Calculated properties

Crystal  Symmetry  Case  Functional  Result  experiment
BeAg2F4  I-42m  -  r2SCAN  energy at which optical absorption first reaches 10 per micrometre 5.019 eV; R at 589 nm 6.007 %; n at 589 nm 1.649; absorption index k at 589 nm 0.002; n at 193 nm 1.749; absorption index k at 193 nm 0.529  -
Pb4SSe2Te  Cmme  -  MN12-SX  energy at which optical absorption first reaches 10 per micrometre 2.019 eV; R at 589 nm 47.42 %; n at 589 nm 5.345; n at 193 nm 0.691; absorption index k at 193 nm 1.688  -
CsRbI2O6  Pm  on the lattice of CsKI2O6  HSE06  energy at which optical absorption first reaches 10 per micrometre 4.841 eV; R at 589 nm 8.447 %; n at 589 nm 1.819; absorption index k at 589 nm 0.000; n at 193 nm 1.973; absorption index k at 193 nm 0.626  -
CaSiF6  R-3  +2% uniaxial strain along [0001]  PBEsol  energy at which optical absorption first reaches 10 per micrometre 8.820 eV; R at 589 nm 2.790 %; n at 589 nm 1.401; absorption index k at 589 nm 0.000; n at 193 nm 1.489; absorption index k at 193 nm 0.000  -
lithium bismuth oxide (Li3BiO4)  I-43m  -  PBEsol  energy at which optical absorption first reaches 10 per micrometre 1.921 eV; R at 589 nm 17.94 %; n at 589 nm 2.347; absorption index k at 589 nm 0.488; n at 193 nm 2.138; absorption index k at 193 nm 1.473  -
SrPbZn2O2S2  P3m1  +2.4% uniaxial strain along [11-20]  rev-vdW-DF2  energy at which optical absorption first reaches 10 per micrometre 2.966 eV; R at 589 nm 23.65 %; n at 589 nm 2.893; absorption index k at 589 nm 0.006; n at 193 nm 2.095; absorption index k at 193 nm 1.778  -
ordered RbTe0.75Se0.25  Pm  -  Hartree-Fock  energy at which optical absorption first reaches 10 per micrometre 7.886 eV; R at 589 nm 7.390 %; n at 589 nm 1.747; absorption index k at 589 nm 0.000; n at 193 nm 2.007; absorption index k at 193 nm 0.000  -
La2Ti2O5Se2  I4/mmm  on the lattice of La2Hf2O5Se2  HSE06  energy at which optical absorption first reaches 10 per micrometre 3.132 eV; R at 589 nm 21.89 %; n at 589 nm 2.755; absorption index k at 589 nm 0.096; n at 193 nm 2.067; absorption index k at 193 nm 1.099  -
yttrium lutetium nitride (YLuN2)  P-3m1  -  r2SCAN  energy at which optical absorption first reaches 10 per micrometre 1.253 eV; R at 589 nm 25.87 %; n at 589 nm 2.821; n at 193 nm 2.449; absorption index k at 193 nm 1.070  -
wurtzite-derived Mg2PN3  -  +1.5% uniaxial strain along [001], other dimensions held  RS-DDH  energy at which optical absorption first reaches 10 per micrometre 6.952 eV; R at 589 nm 9.914 %; n at 589 nm 1.919; absorption index k at 589 nm 0.000; n at 193 nm 2.354; absorption index k at 193 nm 0.003  -
cinnabar HgTe  -  -  PBEsol  energy at which optical absorption first reaches 10 per micrometre 1.428 eV; R at 589 nm 55.80 %; n at 589 nm 4.349; absorption index k at 589 nm 3.278; n at 193 nm 1.181; absorption index k at 193 nm 1.791  HgTe (F-43m): refractive index 3.7
BeAg2SiTe3S  P1  -  r2SCANh  energy at which optical absorption first reaches 10 per micrometre 2.786 eV; R at 589 nm 26.26 %; n at 589 nm 3.102; absorption index k at 589 nm 0.003; n at 193 nm 2.076; absorption index k at 193 nm 2.025  -
potassium bismuth tin oxide (KBiSn2O6)  R3  -  PBEsol  energy at which optical absorption first reaches 10 per micrometre 3.034 eV; R at 589 nm 18.59 %; n at 589 nm 2.516; absorption index k at 589 nm 0.000; n at 193 nm 2.127; absorption index k at 193 nm 1.360  -
AlAsSiS  P3m1  -1% biaxial strain in the (0001) plane  rev-vdW-DF2  energy at which optical absorption first reaches 10 per micrometre 2.518 eV; R at 589 nm 32.77 %; n at 589 nm 3.668; absorption index k at 589 nm 0.181; n at 193 nm 1.621; absorption index k at 193 nm 2.987  -
C5N4  R3c  +3% biaxial strain in the (11-20) plane, other dimensions held  HSE12  energy at which optical absorption first reaches 10 per micrometre 8.411 eV; R at 589 nm 5.532 %; n at 589 nm 1.615; absorption index k at 589 nm 0.000; n at 193 nm 1.843; absorption index k at 193 nm 0.000  -
palladium selenide (Pd2Se3)  Cmcm  -  B3PW91  energy at which optical absorption first reaches 10 per micrometre 2.049 eV; R at 589 nm 39.62 %; n at 589 nm 4.317; absorption index k at 589 nm 0.570; n at 193 nm 1.920; absorption index k at 193 nm 1.588  -
AgH4WNO4  I-4  -  DD-RSH-CAM  energy at which optical absorption first reaches 10 per micrometre 8.177 eV; R at 589 nm 5.671 %; n at 589 nm 1.625; absorption index k at 589 nm 0.000; n at 193 nm 1.791; absorption index k at 193 nm 0.000  -
Zn2Cd2SSe3  P-421m  on the lattice of Mg2Zn2SSe3  r2SCAN  energy at which optical absorption first reaches 10 per micrometre 3.209 eV; R at 589 nm 22.61 %; n at 589 nm 2.777; absorption index k at 589 nm 0.297; n at 193 nm 2.402; absorption index k at 193 nm 2.107  -
cadmium niobium oxide (CdNb2O6)  C2/m  -  LAK  energy at which optical absorption first reaches 10 per micrometre 4.619 eV; R at 589 nm 14.43 %; n at 589 nm 2.225; absorption index k at 589 nm 0.000; n at 193 nm 2.112; absorption index k at 193 nm 1.481  -
lanthanum aluminum selenide (LaAlSe2)  Cm  -  GW (G0W0 from r2SCAN)  energy at which optical absorption first reaches 10 per micrometre 2.315 eV; R at 589 nm 33.44 %; n at 589 nm 3.721; absorption index k at 589 nm 0.273; n at 193 nm 2.540; absorption index k at 193 nm 2.080  -
CsICl6  R-3  -1.5% biaxial strain in the (0001) plane  r2SCAN  energy at which optical absorption first reaches 10 per micrometre 2.712 eV; R at 589 nm 19.54 %; n at 589 nm 2.585; absorption index k at 589 nm 0.000; n at 193 nm 0.916; absorption index k at 193 nm 0.000  -
SrCaSe4  P4/nbm  -  revTPSS  energy at which optical absorption first reaches 10 per micrometre 2.189 eV; R at 589 nm 30.94 %; n at 589 nm 3.480; absorption index k at 589 nm 0.296; n at 193 nm 2.331; absorption index k at 193 nm 1.934  -
cadmium tin oxide (CdSnO3)  R-3c  -2% biaxial strain in the (0001) plane  DD-r2SCANH  energy at which optical absorption first reaches 10 per micrometre 4.662 eV; R at 589 nm 10.19 %; n at 589 nm 1.938; absorption index k at 589 nm 0.000; n at 193 nm 2.122; absorption index k at 193 nm 0.356  -
hafnium sulfide (HfS2)  P-6m2  -  GW (G0W0 from r2SCAN)  energy at which optical absorption first reaches 10 per micrometre 2.260 eV; R at 589 nm 27.31 %; n at 193 nm 3.048; absorption index k at 193 nm 1.315  HfS2 (P-3m1): refractive index 2.49
ordered Si0.5Ge0.5  P-4m2  +1.5% biaxial strain in the (100) plane  HSE06  energy at which optical absorption first reaches 10 per micrometre 2.635 eV; R at 589 nm 35.06 %; n at 589 nm 3.903; absorption index k at 589 nm 0.039; n at 193 nm 1.115; absorption index k at 193 nm 2.914  -
YbI2  Pnnm  +3.6% shear strain between [001] and [100]  EV93  energy at which optical absorption first reaches 10 per micrometre 5.044 eV; R at 589 nm 11.30 %; n at 589 nm 2.013; absorption index k at 589 nm 0.000; n at 193 nm 2.393; absorption index k at 193 nm 1.603  -
Zn3S2Se  P63mc  at 2 GPa  HSE06  energy at which optical absorption first reaches 10 per micrometre 4.478 eV; R at 589 nm 17.36 %; n at 589 nm 2.428; absorption index k at 589 nm 0.000; n at 193 nm 3.115; absorption index k at 193 nm 1.537  -
ZrS2O8  C2/m  -  HSE06  energy at which optical absorption first reaches 10 per micrometre 5.719 eV; R at 589 nm 7.431 %; n at 589 nm 1.750; absorption index k at 589 nm 0.000; n at 193 nm 2.011; absorption index k at 193 nm 0.759  -
potassium indium sulfide (KInS2)  Pna21  -  HSE06  energy at which optical absorption first reaches 10 per micrometre 3.849 eV; R at 589 nm 13.68 %; n at 589 nm 2.174; absorption index k at 589 nm 0.000; n at 193 nm 2.538; absorption index k at 193 nm 1.484  -
rubidium iridium hydride (Rb3IrH6)  Fm-3m  at 3 GPa  r2SCAN  energy at which optical absorption first reaches 10 per micrometre 4.970 eV; R at 589 nm 10.48 %; n at 589 nm 1.957; absorption index k at 589 nm 0.000; n at 193 nm 1.795; absorption index k at 193 nm 1.088  -
cesium vanadium bromide (CsVBr6)  F-43m  -  HSEsol  energy at which optical absorption first reaches 10 per micrometre 1.824 eV; R at 589 nm 39.01 %; n at 589 nm 2.812; absorption index k at 589 nm 1.978; n at 193 nm 0.641; absorption index k at 193 nm 0.874  -
Pb2Zn2SeTe3  P-4m2  at 1.5 GPa  HSE06  energy at which optical absorption first reaches 10 per micrometre 1.787 eV; R at 589 nm 33.95 %; n at 589 nm 3.712; absorption index k at 589 nm 0.524; n at 193 nm 1.337; absorption index k at 193 nm 2.043  -